Relaxed structures from a DFT study of F on C's site next to a vacancy of Si in SiC (P63mc); 4H polytype

They can include metastable forms, forms that only their symmetry keeps from distorting, and reference structures, such as a clean host or a free molecule. Many lattices were held, and may come from another functional. Learned potentials proposed many of the starting structures, and made any amorphous part.

A supercell with the defect (47 C, 1 F and 47 Si atoms, net moment 1 μB), relaxed in r2SCAN:
95
Lattice="9.2337 5.3311 0 -9.2337 5.3311 0 0 5.3311 10.0772" pbc="T T T"
Si 1.557 2.667 0.013
Si -6.141 5.317 0.01
Si -0.002 5.342 0.006
Si 3.088 5.314 0.012
Si 1.548 7.984 0.004
Si 4.62 7.972 0.023
Si -1.528 2.822 0.078
Si 0.146 10.581 0.079
C -1.535 2.658 1.898
C 1.542 2.665 1.895
C -6.159 5.331 1.897
C -3.079 5.33 1.89
C 0.003 5.328 1.896
C 3.079 5.328 1.894
C -4.618 8.002 1.885
C -1.54 8.001 1.887
C 1.538 7.997 1.891
C 4.619 7.999 1.901
C -0.004 10.668 1.897
C 6.158 5.351 2.002
Si 0.012 1.781 2.532
Si -4.617 4.438 2.52
Si 1.552 4.445 2.52
Si -1.54 4.455 2.526
Si 4.662 4.469 2.495
Si -6.14 7.117 2.52
Si -3.083 7.123 2.506
Si -0.008 7.117 2.508
Si 3.084 7.099 2.519
Si 6.146 7.061 2.518
Si -1.596 9.795 2.492
Si 1.549 9.766 2.534
C -1.538 4.443 4.414
C 1.543 4.435 4.417
C -6.157 7.106 4.416
C -3.08 7.111 4.407
C 0.005 7.106 4.409
C 3.079 7.104 4.414
C 6.157 7.136 4.432
C -4.632 9.767 4.421
C -1.524 9.771 4.423
C 1.539 9.77 4.418
C 4.611 9.776 4.415
C 0 12.435 4.416
Si -3.09 5.331 5.006
Si 0.011 5.326 4.997
Si 3.086 5.326 5.041
Si -7.693 7.99 5.042
Si -4.623 8.01 5.034
Si -1.537 8.01 4.994
Si 1.546 7.994 5.036
Si 4.619 7.997 5.045
Si 7.69 7.993 5.046
Si -3.083 10.669 5.011
Si -0.002 10.657 5.044
Si 3.075 10.664 5.038
C 0.006 5.327 6.928
C -4.615 7.995 6.921
C -1.539 8 6.934
C 1.536 7.994 6.93
C 4.604 7.998 6.917
C 6.146 10.649 6.933
C -6.162 10.661 6.932
C -3.079 10.662 6.925
C 0 10.659 6.934
C 3.075 10.656 6.917
C -1.529 13.328 6.92
C 1.539 13.327 6.934
Si -1.553 6.213 7.221
Si -3.095 8.891 7.548
Si 1.551 6.227 7.556
Si 6.151 8.848 7.607
Si -6.153 8.883 7.563
Si 0.012 8.891 7.555
Si 3.085 8.886 7.561
Si 1.54 11.546 7.563
Si -4.618 11.558 7.564
Si -1.544 11.555 7.568
Si 4.603 11.553 7.565
Si -0.009 14.201 7.553
C 6.143 8.748 9.386
C 4.461 11.63 9.39
C -0.02 14.237 9.449
C 1.532 6.22 9.455
C -6.156 8.881 9.459
C -3.065 8.854 9.45
C 0.005 8.872 9.455
C 3.069 8.875 9.451
C -4.638 11.529 9.457
C -1.526 11.539 9.462
C 1.524 11.544 9.458
F -1.306 6.361 9.558
Si 4.65 8.021 10.062
Si -3.079 10.68 10.076
Si -1.601 13.354 10.068

A supercell with the defect (47 C, 1 F and 47 Si atoms, net moment 1 μB), relaxed in HSE06:
95
Lattice="9.2337 5.3311 0 -9.2337 5.3311 0 0 5.3311 10.0772" pbc="T T T"
Si 1.559 2.667 0.013
Si -6.141 5.316 0.01
Si -0.001 5.34 0.007
Si 3.083 5.311 0.014
Si 1.546 7.983 0.004
Si 4.618 7.981 0.025
Si -1.525 2.824 0.079
Si 0.147 10.58 0.079
C -1.535 2.658 1.9
C 1.542 2.664 1.896
C -6.159 5.331 1.898
C -3.079 5.33 1.891
C 0.003 5.327 1.898
C 3.078 5.328 1.895
C -4.618 8 1.885
C -1.54 8 1.887
C 1.537 7.997 1.891
C 4.618 8 1.902
C -0.005 10.668 1.897
C 6.156 5.351 2.004
Si 0.012 1.78 2.533
Si -4.617 4.439 2.521
Si 1.552 4.444 2.522
Si -1.54 4.454 2.526
Si 4.662 4.468 2.497
Si -6.14 7.116 2.52
Si -3.083 7.123 2.505
Si -0.009 7.116 2.508
Si 3.083 7.099 2.52
Si 6.145 7.06 2.521
Si -1.598 9.794 2.494
Si 1.548 9.765 2.534
C -1.538 4.443 4.415
C 1.543 4.434 4.419
C -6.157 7.106 4.416
C -3.079 7.11 4.408
C 0.005 7.105 4.41
C 3.078 7.104 4.414
C 6.157 7.137 4.432
C -4.632 9.766 4.421
C -1.523 9.771 4.423
C 1.538 9.77 4.418
C 4.61 9.775 4.415
C 0.001 12.434 4.416
Si -3.091 5.33 5.005
Si 0.012 5.325 4.997
Si 3.086 5.326 5.041
Si -7.693 7.989 5.042
Si -4.623 8.009 5.032
Si -1.537 8.01 4.994
Si 1.546 7.993 5.036
Si 4.618 7.997 5.045
Si 7.69 7.993 5.046
Si -3.083 10.669 5.008
Si -0.002 10.656 5.045
Si 3.074 10.664 5.037
C 0.006 5.327 6.928
C -4.615 7.996 6.92
C -1.539 8 6.935
C 1.537 7.995 6.93
C 4.604 7.998 6.917
C 6.146 10.648 6.933
C -6.162 10.661 6.932
C -3.078 10.662 6.924
C 0 10.659 6.934
C 3.074 10.656 6.917
C -1.528 13.328 6.92
C 1.539 13.327 6.934
Si -1.552 6.212 7.219
Si -3.095 8.892 7.547
Si 1.552 6.228 7.556
Si 6.152 8.845 7.609
Si -6.153 8.883 7.563
Si 0.013 8.891 7.556
Si 3.086 8.886 7.561
Si 1.541 11.546 7.563
Si -4.617 11.559 7.564
Si -1.544 11.556 7.568
Si 4.603 11.554 7.557
Si -0.009 14.2 7.554
C 6.145 8.745 9.385
C 4.451 11.637 9.387
C -0.02 14.235 9.449
C 1.533 6.22 9.455
F -1.296 6.367 9.549
C -6.158 8.882 9.459
C -3.064 8.854 9.45
C 0.008 8.872 9.456
C 3.071 8.874 9.452
C -4.639 11.526 9.458
C -1.523 11.535 9.463
C 1.525 11.544 9.458
Si 4.656 8.018 10.06
Si -3.078 10.681 10.076
Si -1.603 13.351 10.066

A supercell with the defect (47 C, 1 F and 47 Si atoms, net moment 1 μB), relaxed in PBEsol:
95
Lattice="9.2337 5.3311 0 -9.2337 5.3311 0 0 5.3311 10.0772" pbc="T T T"
Si 1.549 2.676 0.014
Si 4.617 2.694 0.001
Si -6.147 5.325 0.01
Si -0.008 5.349 0.006
Si -3.087 5.351 0
Si 4.614 7.944 0.004
Si -1.577 8.021 0.013
Si 1.554 7.986 0.002
Si -1.539 2.837 0.072
Si 0.143 10.585 0.079
C -1.537 2.654 1.895
C 1.54 2.666 1.896
C -6.158 5.333 1.897
C -3.08 5.331 1.891
C 0.001 5.327 1.896
C 3.081 5.329 1.889
C -4.622 8.001 1.891
C -1.535 7.997 1.898
C 1.539 7.997 1.891
C 4.62 7.994 1.893
C -0.004 10.668 1.902
C 6.172 5.33 1.996
Si 0.011 1.782 2.534
Si -4.616 4.432 2.516
Si 1.555 4.447 2.518
Si -1.541 4.453 2.525
Si 4.66 4.468 2.496
Si -6.145 7.114 2.525
Si -3.084 7.12 2.511
Si -0.002 7.111 2.515
Si 3.088 7.098 2.516
Si 6.146 7.055 2.508
Si -1.584 9.788 2.509
Si 1.551 9.765 2.533
C -1.538 4.442 4.413
C 1.544 4.435 4.417
C -6.157 7.106 4.417
C -3.08 7.112 4.41
C 0.006 7.104 4.414
C 3.079 7.105 4.413
C 6.158 7.133 4.423
C -4.632 9.768 4.417
C -1.519 9.768 4.43
C 1.538 9.771 4.417
C 4.612 9.776 4.412
C -0.001 12.437 4.419
Si -3.088 5.333 5.01
Si 0.01 5.325 5.004
Si 3.085 5.328 5.04
Si -7.692 7.992 5.044
Si -4.623 8.01 5.035
Si -1.536 8.005 5.005
Si 1.546 7.995 5.037
Si 4.619 7.998 5.039
Si 7.688 7.995 5.042
Si -3.082 10.668 5.004
Si 0.001 10.659 5.048
Si 3.075 10.663 5.038
C 0.009 5.326 6.93
C -4.614 7.999 6.916
C -1.54 8.006 6.939
C 1.535 7.998 6.93
C 4.605 8.002 6.918
C -6.162 10.664 6.932
C -3.081 10.667 6.919
C -0.002 10.667 6.937
C 3.073 10.655 6.913
C 6.141 10.659 6.931
C -1.535 13.333 6.924
C 1.54 13.328 6.935
Si -1.55 6.217 7.251
Si -3.098 8.896 7.545
Si 1.55 6.23 7.556
Si -6.149 8.883 7.566
Si 0.009 8.898 7.554
Si 3.08 8.892 7.56
Si 6.146 8.871 7.579
Si 1.544 11.548 7.568
Si -4.62 11.561 7.557
Si -1.548 11.558 7.564
Si 4.588 11.562 7.589
Si -0.005 14.203 7.553
C 6.139 8.752 9.395
C -3.076 8.867 9.445
C 4.488 11.609 9.388
C 1.526 6.23 9.455
F -1.328 6.337 9.509
C -6.153 8.894 9.46
C 0 8.881 9.453
C 3.06 8.884 9.451
C -4.638 11.546 9.453
C 1.514 11.545 9.459
C -1.542 11.552 9.461
C -0.02 14.237 9.451
Si 3.104 10.67 10.072

A supercell with the defect (47 C, 1 F and 47 Si atoms, net moment 1 μB), relaxed in RPBE:
95
Lattice="9.2337 5.3311 0 -9.2337 5.3311 0 0 5.3311 10.0772" pbc="T T T"
Si 1.549 2.677 0.014
Si 4.616 2.696 0.003
Si -6.147 5.325 0.01
Si -3.089 5.352 0.001
Si -0.008 5.352 0.006
Si 4.613 7.938 0.002
Si -1.576 8.022 0.015
Si 1.555 7.985 0.002
Si -1.543 2.847 0.074
Si 0.147 10.58 0.08
C -1.538 2.652 1.894
C 1.54 2.666 1.896
C -6.158 5.333 1.897
C -3.081 5.331 1.891
C 0.001 5.327 1.897
C 3.082 5.329 1.889
C -4.621 8.001 1.892
C -1.536 7.997 1.899
C 1.539 7.996 1.892
C 4.62 7.993 1.892
C -0.006 10.668 1.902
C 6.172 5.328 1.982
Si 0.011 1.782 2.532
Si -4.617 4.43 2.516
Si 1.556 4.448 2.518
Si -1.541 4.453 2.526
Si 4.662 4.469 2.495
Si -6.145 7.115 2.525
Si -3.084 7.119 2.512
Si -0.002 7.111 2.516
Si 3.088 7.097 2.517
Si 6.144 7.05 2.505
Si -1.588 9.788 2.51
Si 1.55 9.765 2.533
C -1.539 4.442 4.414
C 1.543 4.436 4.417
C -6.158 7.106 4.418
C -3.08 7.112 4.411
C 0.006 7.104 4.415
C 3.079 7.106 4.414
C 6.157 7.132 4.421
C -4.632 9.768 4.417
C -1.519 9.767 4.43
C 1.538 9.771 4.417
C 4.612 9.775 4.412
C -0.001 12.437 4.418
Si -3.089 5.333 5.012
Si 0.01 5.325 5.005
Si 3.085 5.328 5.04
Si -7.693 7.992 5.043
Si -4.624 8.01 5.036
Si -1.536 8.005 5.007
Si 1.546 7.995 5.037
Si 4.619 7.998 5.039
Si 7.687 7.994 5.042
Si -3.082 10.668 5.004
Si 0 10.658 5.048
Si 3.076 10.664 5.039
C 0.008 5.326 6.932
C -4.615 7.999 6.917
C -1.541 8.005 6.94
C 1.534 7.998 6.931
C 4.606 8.003 6.919
C -6.162 10.664 6.933
C -3.081 10.667 6.92
C -0.002 10.667 6.937
C 3.073 10.656 6.914
C 6.14 10.661 6.934
C -1.536 13.333 6.925
C 1.54 13.329 6.935
Si -1.551 6.217 7.258
Si -3.1 8.896 7.545
Si 1.549 6.23 7.556
Si -6.149 8.884 7.567
Si 0.009 8.898 7.554
Si 3.08 8.893 7.561
Si 6.146 8.875 7.58
Si 1.545 11.549 7.569
Si -4.62 11.561 7.557
Si -1.549 11.558 7.564
Si 4.588 11.563 7.596
Si -0.005 14.202 7.554
C 6.14 8.762 9.4
C -3.08 8.869 9.445
C 4.504 11.602 9.394
C 1.525 6.232 9.455
F -1.349 6.32 9.495
C -6.153 8.895 9.461
C -0.001 8.881 9.452
C 3.06 8.886 9.452
C -4.638 11.55 9.454
C 1.515 11.545 9.459
C -1.544 11.554 9.461
C -0.02 14.235 9.451
Si 3.11 10.674 10.07
